reaction Mo((CH3)3CN)2(N(CH3)2)2* → Mo((CH3)3CN)(N(CH3)2)2* + (CH3)3CN* on Mo(110) precovered with 1.1 (CH3)3CN per nm², 1.75 nm² cell by RPBE//rev-vdW-DF2 (remark: only an estimate, as no saddle converged) → energy of the transition state relative to the gas-phase reactant 1.18 eV, energy of the transition state less that on the clean surface, both relative to the gas 1.40 eV
reaction Ru(EtCp)(dmpd)* → Ru(CH3C(CH)CHC(CH2)CH3)(EtCp)* + H* on Ru(0001) precovered with 5.0 H per nm², 1.59 nm² cell, dmpd: 2,4-dimethylpentadienyl by r2SCAN+rVV10//rev-vdW-DF2 (remark: the same calculation in rev-vdW-DF2 missed its lab check on clean surfaces' barriers; the search may have missed a lower arrangement of the layer; any barrier to entering the layer is left out) → energy of the transition state relative to the gas-phase reactant -1.44 eV
reaction Rh(MeCp)(chd)* → Rh(cyclo[CH2CHCHCHCHCH])(MeCp)* + H* on Rh(111), chd: 1,3-cyclohexadiene by RPBE//rev-vdW-DF2 → energy of the transition state relative to the gas-phase reactant 1.12 eV
C<sub>2</sub>H<sub>6</sub>* dissociation to C<sub>2</sub>H<sub>5</sub>* + H* at the (211) surface of iridium by RPBE//rev-vdW-DF2 → energy of the transition state relative to the gas-phase reactant 0.52 eV
surface reaction MoO<sub>2</sub>Cl<sub>2</sub>_ad → MoO<sub>2</sub>Cl_ad + Cl_ad on Si-terminated MoSi<sub>2</sub>(112) (tetragonal phase) in the presence of 7.3 coadsorbed H per nm², 1.24 nm² cell by r2SCAN+rVV10//rev-vdW-DF2 (remark: the same calculation in rev-vdW-DF2 missed its lab check on clean surfaces' barriers; the surface itself rearranges; the layer rearranges into a higher form than its reference, and a lower one may exist) → energy of the transition state relative to the gas-phase reactant -3.24 eV, energy of the transition state less that on the clean surface, both relative to the gas 0.03 eV